Compound & System & Method & Remark & Shortest bond from adsorbate Ge to surface Cu [Å] & Shortest bond from adsorbate H to surface Cu [Å] & Largest change in Ge-Ge bond length on adsorption [Å] & Largest change in Ge-H bond length on adsorption [Å] \\
\hline
Ge$_2$H$_6$ adsorbed on the clean Cu(111) surface & adsorbed as the whole molecule, 1.14 per square nanometre & r2SCAN+rVV10 & partly dissociated, with a bond stretched by over 18%; at best metastable, as a reacted form is lower in r2SCAN+rVV10 & 2.38 & 1.68 & 0.599 & 0.188 \\